DFT results

an unsupported (111) nanosheet comprising 6 cationic layers of m-ZrO₂ (P21/c) (without passivation, 1 Ge_Zr per 49 Å² cell, dopants in the first subsurface cation plane) was studied in r2SCAN on r2SCAN+rVV10 geometries (remark: not checked against measurements), where its Ge dissolution energy from rutile-phase GeO₂, with monoclinic ZrO₂ as by-product equals 0.707 eV per Ge and its doping-induced shift of the dopant-side vacuum level relative to the far-side vacuum level equals 0.13 eV. a free-standing (001) film of 6 cation layers cut from antipolar orthorhombic (Pbca) Hf0.5Zr0.5O2 (indexed on a 10.0 × 5.2 × 5.1 Å cell, Hf and Zr in alternate planes, bare, doped with 1 Ge for Hf per 53 Å² cell, dopants in the middle layers) was studied in LDA on r2SCAN+rVV10 geometries (remark: not checked against measurements), where its Ge dissolution energy from rutile-phase GeO₂, with monoclinic HfO₂ as by-product equals 1.026 eV per Ge and its magnitude of the dopant-induced change in the vacuum potential step across the slab equals 0.11 eV.